Computed values

When cubic SiC (3C, F-43m) doped with 4.5×10²⁰ cm⁻³ B (0.926% of the Si sites) (periodic dopants in the neutral charge state, lattice vectors of the r2SCAN-relaxed undoped host, spin-orbit effects omitted) is calculated with TASK on r²SCAN geometries (remark: not checked against measurements), the doped-to-undoped band velocity ratio at the Fermi surface, corrected for supercell band folding is 0.97, the band-unfolding weight on the Fermi surface is 85 %, the proportion of the band's wavefunction weight on B sites at E = E_F is 1.1 % and the projected weight of the undoped band on the atom to be replaced, at the Fermi surface is 0.2 %.

When 4H-SiC (P63mc) at a substitutional Bi doping level of 7.6×10²⁰/cm³ (1.56% of Si lattice sites) (neutral dopants periodically arranged on quasi-cubic sites (4 C neighbors, symmetry 3m), undoped lattice constants from r2SCAN, SOC omitted) is calculated with HSE06 on r²SCAN geometries (remark: not checked against measurements; another form is close in energy, and other methods may prefer it), the conduction-band velocity normalised to the undoped value, after correction for supercell folding, at the energy to which one electron per dopant would fill the band is 0.98, the unfolded CB spectral weight at E_F assuming 1 e⁻ per dopant is 92 %, the Bi character of the CB (at E_F for 1 e⁻ per dopant) is 5.8 % and the projection of the pristine host conduction band onto the atom the dopant replaces, at the Fermi energy assuming one electron per dopant is 1.0 %.

When 2H-MoSe2 (P63/mmc) with As on 1% of the Se sites (3.2×10²⁰ cm⁻³) (bulk layered crystal, periodic array of neutral dopants, at the undoped r2SCAN+rVV10 lattice, no spin-orbit coupling) is calculated with TASK on r²SCAN+rVV10 geometries (remark: not checked against measurements), the doped-to-undoped band velocity ratio at the Fermi surface, corrected for supercell band folding is 0.95, the band-unfolding weight on the Fermi surface is 80 %, the proportion of the band's wavefunction weight on As sites at E = E_F is 3.5 % and the projected weight of the undoped band on the atom to be replaced, at the Fermi surface is 0.3 %.

When SnO2 (P42/mnm) at a substitutional Mo doping level of 5.7×10²⁰/cm³ (2.08% of Sn positions) (periodic dopants in the neutral charge state, lattice vectors of the r2SCAN-relaxed undoped host, spin-orbit effects omitted) is calculated with LAK on r²SCAN geometries (remark: not checked against measurements), the conduction-band velocity normalised to the undoped value, after correction for supercell folding, at the energy to which one electron per dopant would fill the band is 0.98, the unfolded CB spectral weight at E_F assuming 1 e⁻ per dopant is 98 %, the Mo character of the CB (at E_F for 1 e⁻ per dopant) is 0.3 % and the projection of the pristine host conduction band onto the atom the dopant replaces, at the Fermi energy assuming one electron per dopant is 1.2 %.

When diamond-structure Si (Fd-3m) in which Sn replaces 1.56% of the atoms (N_Sn = 7.7×10²⁰ cm⁻³) (periodic dopants in the neutral charge state, lattice vectors of the r2SCAN-relaxed undoped host, spin-orbit effects omitted) is calculated with LAK on r²SCAN geometries (remark: not checked against measurements), the conduction-band velocity normalised to the undoped value, after correction for supercell folding, at the energy to which one electron per dopant would fill the band is 0.99, the unfolded CB spectral weight at E_F assuming 1 e⁻ per dopant is 98 %, the Sn character of the CB (at E_F for 1 e⁻ per dopant) is 2.0 % and the projection of the pristine host conduction band onto the atom the dopant replaces, at the Fermi energy assuming one electron per dopant is 1.6 %.

We ran TASK on r²SCAN geometries on indium-doped Si3Ge (P-4m2) containing 3.8×10²⁰ cm⁻³ of substitutional In_Si (1.04% of that sublattice) (ordered alloy, periodic array of neutral dopants, site beside 2 Si and 2 Ge, at the undoped r2SCAN lattice, site symmetry mm2, no spin-orbit coupling) (remark: not checked against measurements; another form is close in energy, and other methods may prefer it) and found that its doped-to-undoped band velocity ratio at the Fermi surface, corrected for supercell band folding is 0.91, its band-unfolding weight on the Fermi surface is 75 %, its proportion of the band's wavefunction weight on In sites at E = E_F is 6.8 % and its projected weight of the undoped band on the atom to be replaced, at the Fermi surface is 0.7 %.

When Ia-3 In2O3 containing 1.9×10²¹ Sc atoms/cm³ in place of 6.25% of the In atoms (ordered neutral dopants, site CN = 6 (O neighbors), undoped-host lattice (r2SCAN), site sym. 2, w/o SOC) is calculated with TASK on r²SCAN geometries (remark: not checked against measurements; another form is close in energy, and other methods may prefer it), the conduction-band velocity normalised to the undoped value, after correction for supercell folding, at the energy to which one electron per dopant would fill the band is 0.97, the unfolded CB spectral weight at E_F assuming 1 e⁻ per dopant is 95 %, the Sc character of the CB (at E_F for 1 e⁻ per dopant) is 1.5 % and the projection of the pristine host conduction band onto the atom the dopant replaces, at the Fermi energy assuming one electron per dopant is 3.3 %.

We ran r2SCAN on bulk GaAs (F-43m) in which 3.7% of the gallium sites are occupied by beryllium (impurity density 8.1×10²⁰ cm⁻³) (periodic dopants in the neutral charge state, lattice vectors of the r2SCAN-relaxed undoped host, spin-orbit effects omitted) (remark: not checked against measurements) and found that its doped-to-undoped band velocity ratio at the Fermi surface, corrected for supercell band folding is 0.99, its band-unfolding weight on the Fermi surface is 99 %, its proportion of the band's wavefunction weight on Be sites at E = E_F is 0.8 % and its projected weight of the undoped band on the atom to be replaced, at the Fermi surface is 1.0 %.